Simulation summary

compound & symmetry & system & method & remark & result \\
\hline
IrNi$_{7}$GeSi$_{7}$ & Pm, monoclinic & manganese substitutional on nickel (Mn$_{\mathrm{Ni}}$) (site 3 of 7), 14.3% Mn-doped & DFT-r2SCAN & - & lattice parameter a 5.268 Å; b-axis lattice constant 3.228 Å; cell length c 11.68 Å; average distance from the impurity site to the 10 nearest atoms 2.516 Å; change in average atomic volume -0.057 % \\
SrLa$_{3}$Zn$_{2}$ & P4/mmm, tetragonal & - & BEEF-vdW & - & electronic DOS in a window of about ±0.4 eV centered on the Fermi energy 1.256 states/eV per atom \\
MoNbAs$_{3}$ & C2/m, monoclinic & germanium substitutional on arsenic (Ge$_{\mathrm{As}}$) (next to 3 Mo and 1 Nb), 1/18 substitution & DFT-PBEsol & - & electronic DOS in a window of about ±0.4 eV centered on the Fermi energy 0.459 states/eV per atom \\
Sc$_{3}$ZrO & Cm, monoclinic & neutral vacant oxygen site (Va$_{\mathrm{O}}$) (next to 6 Sc), pure-element reservoirs, 30-atom supercell & DFT-HSE06 & doubtful: it includes the strain energy of another functional's geometry & E$_{form}$ 5.94 eV \\
Ga$_{4}$Al$_{2}$P$_{3}$As$_{3}$ & Pm, monoclinic & neutral phosphorus-on-arsenic antisite (P$_{\mathrm{As}}$) (site 2 of 3), pure-element reservoirs, 24-atom supercell & DFT-r2SCAN & - & E$_{form}$ -0.16 eV \\
Hf$_{6}$Ta$_{2}$Si$_{2}$GeC & C2, monoclinic & - & MS-PBEl & - & average volume per atom 16.9 A^3/atom \\
V$_{4}$CrMn$_{3}$ & P4/mmm, tetragonal & tungsten substitutional on chromium (W$_{\mathrm{Cr}}$), 1/4 substitution & r2SCAN+rVV10 & - & ΔE$_{sub}$ 0.34 eV \\
Cd$_{3}$ZnTeSe$_{3}$ & Cm, monoclinic & - & optB88-vdW & - & m$_{e}$* 0.06 m_0 \\